Simulation summary

rhombohedral yttrium oxychloride by r2SCAN meta-GGA => calculated band gap 4.8 eV
RaSrSn (space group Pnma) by r2SCAN meta-GGA => formation enthalpy -0.7 eV atom⁻¹
TiVB₄ (space group P6/mmm) by r2SCAN meta-GGA => formation enthalpy -0.9 eV atom⁻¹
Zr₃InC (space group Pm3̄m) by r2SCAN meta-GGA => formation enthalpy -0.6 eV atom⁻¹
Sr2Sc2S5 (space group Cmcm) by HSE06 hybrid DFT => calculated smallest direct gap 2.47 eV
RbAgCrO₄ (space group P31c) by r2SCAN meta-GGA => formation enthalpy -1.6 eV atom⁻¹
Cs₃PaO₄ (space group Pmmm) by r2SCAN meta-GGA => net spin moment 0.0 μ_B/atom
anti-K2NiF4-type Ba₄Sb₂O by DFT (PBE) => net spin moment 0.0 μ_B/atom
ZrNF (space group R-3m) by rev-vdW-DF2 => mass density 5.15 g/cm³, energy relative to competing phases 114 meV atom⁻¹
NaAuH₂ (space group R3̄m) by r2SCAN meta-GGA => G-modulus 8.9 GPa, elastic modulus 24 GPa
Ca₂MnOsO₆ (space group P2₁/c) by r2SCAN+U => formation enthalpy -2.4 eV atom⁻¹
BeCl2 (space group I213) by r2SCAN meta-GGA => mass density 0.56 g/cm³, energy relative to competing phases 23 meV atom⁻¹, atomisation energy per atom 3.76 eV atom⁻¹; vs measured: BeCl2 (phase not stated): density = 1.9 g/cm³ (298 K), cohesive energy = 1058.1 kJ/mol (298 K, standard enthalpy of atomisation)
BaPt₃Ge (space group P4/nmm) by r2SCAN meta-GGA => net spin moment 0.0 μ_B/atom
Na2CoTeO6 (space group R3) by r2SCAN+U => net spin moment 0.0 μ_B/atom
GdHTe (space group P6̄m2) by r2SCAN meta-GGA => volume 20 Å³/atom
NaFe₄S₄ (space group Cmmm) by r2SCAN+rVV10 => largest atom-resolved magnetic moment 3.06 μB, magnetization 0.00 T, energy advantage of parallel spin alignment over the best alternative arrangement -148 meV per magnetic atom
LuBi(BO3)2 (space group P21/m) by r2SCAN meta-GGA => mass density 7.20 g/cm³, energy relative to competing phases 60 meV atom⁻¹, atomisation energy per atom 6.20 eV atom⁻¹
Rb₂VO₂(AsO₄) (space group P2₁) by r2SCAN meta-GGA => mass density 3.30 g/cm³, energy relative to competing phases 8 meV atom⁻¹, atomisation energy per atom 4.70 eV atom⁻¹
Ti₆Mn₇H₂ (space group C2) by r2SCAN meta-GGA => mass density 5.68 g/cm³, atomisation energy per atom 3.86 eV atom⁻¹, D(E_F) 0.64 per eV per atom
tetragonal double perovskite Sr₂CdWO₆ (space group I4/m) by HSE06 hybrid DFT => calculated band gap 4.6 eV
Ca₃Fe₅O₁₁ (space group Pm) by r2SCAN+U (remark: the magnetic order is undecided) => net spin moment 0.2 μ_B/atom
ScNiAs (space group P6₃/mmc), treated as non-magnetic by r2SCAN meta-GGA => mass density 6.25 g/cm³, atomisation energy per atom 4.91 eV atom⁻¹, D(E_F) 0.30 per eV per atom
Cs₂PtAs₂ (space group Cmcm) by HSE06 hybrid DFT => calculated band gap 1.7 eV
CuGaO(PO₄) (space group C2/m) by r2SCAN meta-GGA => volume 12 Å³/atom